At the HSE06 with spin–orbit coupling level, electrons in PbZrO3 (Imma) shows a highest power factor normalised by the relaxation time at 300 K of 2.6 ×10¹⁰ W/(m K² s), a highest power factor normalised by the relaxation time at 600 K of 7.2 ×10¹⁰ W/(m K² s) and a highest power factor normalised by the relaxation time at 900 K of 13 ×10¹⁰ W/(m K² s).
At the r2SCAN level, SrAlSi (P-6m2, #187) (remark: without LO-TO splitting) shows a highest Γ-point phonon frequency of 434 cm⁻¹.
At the r²SCAN+U level, Mg2MnSnO6 (R3, #146) (at T = 600 K) shows a wavenumber below which modes carry 50% of the heat in a polycrystal with 100 nm grains of 105 cm⁻¹ and a wavenumber below which modes carry 90% of the heat in a polycrystal with 100 nm grains of 305 cm⁻¹.
At the r2SCAN level, ilmenite NaSbO3 (R-3) shows a closest Sb–O contact distance of 1.98 Å and a closest Na–O contact distance of 2.31 Å.
According to r²SCAN+rVV10, GaRhSe3 (Pnma, #62) has a specific heat at constant volume at 298 K of 0.284 J g⁻¹ K⁻¹.
At the r2SCAN level, Rb2Li5B7O14 (Ama2, #40) shows a largest electro-optic tensor element rij of 0.63 pm/V, a (n³r)_max of 2.44 pm/V and a largest n³r divided by the dielectric constant along the field of 0.39 pm/V.
At the r2SCAN level, wurtzstannite Cu2ZnGeS4 shows an averaged Cu self-IFC of 69 N/m, an averaged Zn self-IFC of 102 N/m, an averaged Ge self-IFC of 235 N/m and an averaged S self-IFC of 160 N/m.
At the r2SCAN level, Zn2Sn3O8 (P6_3mc, #186) shows a square of the largest thickness-shear coupling factor k of 0.9 %, a highest transverse thin-film piezoelectric coefficient e31,f of 0.15 C/m2 and an energy-harvesting figure of merit FOM_max of 0.25 GPa.
At the HSE06 with spin–orbit coupling level, conduction electrons in Y3ScO6 (Cmc2_1, #36) shows a highest power factor normalised by the relaxation time at 300 K of 8.3 ×10¹⁰ W/(m K² s), a highest power factor normalised by the relaxation time at 600 K of 14 ×10¹⁰ W/(m K² s) and a highest power factor normalised by the relaxation time at 900 K of 17 ×10¹⁰ W/(m K² s).
At the r²SCAN+rVV10 level, C16H24AgKN4O12 (I4/m, #87) shows a maximum phonon frequency of 3587 cm⁻¹, a frequency of the uppermost LO branch as q → 0 of 3587 cm⁻¹, a mean vibrational frequency of 1078 cm⁻¹, a Debye temp. (from avg. phonon frequency) of 2068 K, a largest phonon band gap of 1262 cm⁻¹ and a vibrational energy at 0 K of 200.5 meV atom⁻¹.
According to r2SCAN, Cu3TaTeSe3 (R3m, #160) has a 298 K rms displacement ⟨u_c²⟩^(1/2) of copper atoms of 0.117 Å, a Cu RMS displacement ⊥ c at 298 K of 0.121 Å, a 298 K rms displacement ⟨u_c²⟩^(1/2) of tantalum atoms of 0.081 Å, a Ta RMS displacement ⊥ c at 298 K of 0.083 Å, a 298 K rms displacement ⟨u_c²⟩^(1/2) of tellurium atoms of 0.089 Å and a Te RMS displacement ⊥ c at 298 K of 0.107 Å.
At the r2SCAN level, Sr2ScAlO5 (Ima2, #46) shows an electron–LO-phonon coupling constant αe of 2.53, an Eb (electron polaron) of 163 meV, an e⁻ polaron eff. mass of 0.92 m_e, a Fröhlich coupling constant α for holes of 3.82, a polaronic binding energy of a hole of 253 meV and a mean energy of the longitudinal polar phonons of 62 meV.
According to r²SCAN+rVV10, CaGa2Te4 (Cccm, #66) (at T = 600 K) has a median speed of the phonons responsible for heat conduction along the hardest heat-flow direction of 1.3 km/s and a median heat-carrier lifetime in the least thermally conductive direction of 5.3 ps.
At the r2SCAN level, Ca2ZnWN4 (Pmn2_1, #31) shows an electron–LO-phonon coupling constant αe of 2.37, an Eb (electron polaron) of 144 meV, an e⁻ polaron eff. mass of 3.2 m_e, a Fröhlich coupling constant α for holes of 3.23, a polaronic binding energy of a hole of 199 meV and a mean energy of the longitudinal polar phonons of 59 meV.
At the r²SCAN with spin–orbit coupling level, conduction electrons in Ta3AlC2 MAX phase (remark: The undoped crystal's own electrons and holes change the coefficient by 10 μV/K or more up to 10²⁰ per cm³ at 300 K, up to 10²¹ at 600 K and up to 10²¹ at 900 K, and the second set's often at heavier doping and lower temperature too. Those values hang on the overlap, and on giving electrons and holes the same relaxation time. r2SCAN can close a real gap. HSE06 gives these bands no gap) shows a thermoelectric power at 600 K and a carrier density of 1e+18 cm⁻³ of -15 μV K⁻¹, a thermoelectric power at 600 K and a carrier density of 1e+19 cm⁻³ of -16 μV K⁻¹, a thermoelectric power at 600 K and a carrier density of 1e+20 cm⁻³ of -30 μV K⁻¹ and a thermoelectric power at 600 K and a carrier density of 1e+21 cm⁻³ of -66 μV K⁻¹.
According to r²SCAN with spin–orbit coupling, hole transport in calcium ferrite-type MgAl2O4 has a thermoelectric power at 600 K and a carrier density of 1e+18 cm⁻³ of 824 μV K⁻¹, a thermoelectric power at 600 K and a carrier density of 1e+19 cm⁻³ of 626 μV K⁻¹, a thermoelectric power at 600 K and a carrier density of 1e+20 cm⁻³ of 427 μV K⁻¹ and a thermoelectric power at 600 K and a carrier density of 1e+21 cm⁻³ of 230 μV K⁻¹.
According to r2SCAN, SrNiGe (Pnma, #62) has a plasma energy ħω_p of 2.5 eV, a Fermi velocity vF (rms) of 0.31 ×10⁶ m/s, an Allen–Dynes logarithmically averaged phonon energy of 13 meV, an Allen–Dynes root-mean-square phonon frequency ω2 of 16 meV, a λ⟨(ħω)²⟩ of 86 meV² and an energy below which phonons contribute 50% of the EPC constant λ of 12 meV.
At the r²SCAN with spin–orbit coupling level, conduction electrons in Zn3Ta2O8 (C2/c, #15) shows a thermoelectric power at 600 K and a carrier density of 1e+18 cm⁻³ of -622 μV K⁻¹, a thermoelectric power at 600 K and a carrier density of 1e+19 cm⁻³ of -425 μV K⁻¹, a thermoelectric power at 600 K and a carrier density of 1e+20 cm⁻³ of -242 μV K⁻¹ and a thermoelectric power at 600 K and a carrier density of 1e+21 cm⁻³ of -114 μV K⁻¹.
According to HSE06 with spin–orbit coupling, holes in Ba3AsN (P63/mmc) has a thermoelectric power at 900 K and a carrier density of 1e+18 cm⁻³ of 572 μV K⁻¹, a thermoelectric power at 900 K and a carrier density of 1e+19 cm⁻³ of 378 μV K⁻¹, a thermoelectric power at 900 K and a carrier density of 1e+20 cm⁻³ of 212 μV K⁻¹ and a thermoelectric power at 900 K and a carrier density of 1e+21 cm⁻³ of 125 μV K⁻¹.
According to r²SCAN+rVV10, TaNi2Te3 (P2_1/m, #11) has a DOS(EF) (with SOC) of 0.38 per eV per atom.
According to r2SCAN, YCu4Al (Cmmm, #65) has an electron-phonon resistivity at 300 K of 11.0 uOhm cm.
According to r2SCAN, V3Al (Pm-3n) has a pressure coefficient of the highest-frequency mode of 4.0 cm-1/GPa, a Gruneisen parameter of the highest phonon mode of 1.45, a minimum mode Grüneisen parameter γ_min (ω ≥ 50 cm-1) of 0.76 and a bulk modulus of 128 GPa.
At the r²SCAN with spin–orbit coupling level, hole transport in ordered Mg0.75Zn0.25S (P-43m, #215) shows a thermoelectric power at 900 K and a carrier density of 1e+18 cm⁻³ of 817 μV K⁻¹, a thermoelectric power at 900 K and a carrier density of 1e+19 cm⁻³ of 619 μV K⁻¹, a thermoelectric power at 900 K and a carrier density of 1e+20 cm⁻³ of 421 μV K⁻¹ and a thermoelectric power at 900 K and a carrier density of 1e+21 cm⁻³ of 227 μV K⁻¹.
At the r2SCAN level, LaRuGe3 (I4mm, #107) shows an rms vibrational amplitude of lanthanum along a single axis at T = 298 K of 0.082 Å, an rms vibrational amplitude of ruthenium along a single axis at T = 298 K of 0.067 Å and an rms vibrational amplitude of germanium along a single axis at T = 298 K of 0.088 Å.
At the r²SCAN+rVV10 level, ScBr3 (R-3, #148) shows a specific heat at constant volume at 298 K of 0.335 J g⁻¹ K⁻¹.
According to r2SCAN, Ca3SiO (Pm-3m, #221) (remark: has imaginary modes; may be too low, without LO-TO splitting) has a maximum phonon frequency of 439 cm⁻¹.
At the r²SCAN+U level, Ba5Y8Mn4O21 (I4/m, #87) (at T = 600 K) shows a median MFP of heat-carrying phonons of 18 nm, a median group velocity of heat-carrying phonons of 2.8 km/s and a median heat-carrier lifetime of 4.7 ps.
According to r2SCAN, InGa2CrS6 (C2/c, #15) has a root-mean-square displacement of indium atoms along a at 298 K of 0.110 Å, an rms displacement u_rms of In along [010] at T = 298 K of 0.096 Å, a 298 K rms displacement ⟨u_c²⟩^(1/2) of indium atoms of 0.092 Å, a root-mean-square displacement of gallium atoms along a at 298 K of 0.091 Å, an rms displacement u_rms of Ga along [010] at T = 298 K of 0.091 Å and a 298 K rms displacement ⟨u_c²⟩^(1/2) of gallium atoms of 0.091 Å.
At the r2SCAN level, Cr2AlC (R3m, #160) shows a V/N of 11.2 Å^3/atom.
At the r²SCAN with spin–orbit coupling level, Mg3Hf2ZrN6 (C2/m) shows an intrinsic σ/τ along the most conductive axis at 900 K of 0.0014 ×10¹⁸ per Ω m s, an intrinsic conductivity per relaxation time σ/τ at 900 K along the second most conductive axis of 0.0014 ×10¹⁸ per Ω m s and a relaxation-time-normalized conductivity at 900 K (undoped, third-highest principal value) of 0.0013 ×10¹⁸ per Ω m s.
According to r2SCAN, TlAs2O6 (P-31m, #162) has a V/N of 12.7 Å^3/atom.
At the r2SCAN level, BaSrNF (R3m, #160) shows a percent change in lattice parameter a per 1% change in volume of 0.30 and a per cent change in c-axis length for a unit-cell volume change of 1 per cent of 0.40.